triclinic C16H20S2 in P-1, #2 by r2SCAN+D3(BJ) -> frequency of the lowest Γ-point optical mode (negative values denote imaginary frequencies) 48.24 cm-1
Co6Al5Ga3 in Pm, Pm order with 58% unlike pairs by HSE (remark: doubtful: it includes the strain energy of another functional's geometry) -> E_form -0.20 eV atom⁻¹
tetragonal Fe6InSb in P4/mmm, #123, +1.2% isotropic strain within the (001) plane by DFT-LDA -> energy relative to the unstrained structure 1.549 meV/atom, mean biaxial stress (tension positive) 1.644 GPa
monoclinic InScGe2O7 in C2, #5, ordered C2 structure with 33% unlike-atom pairs by HSE (remark: doubtful: this method may have relaxed the cell to another structure than the given one) -> calculated VBM–CBM gap 4.79 eV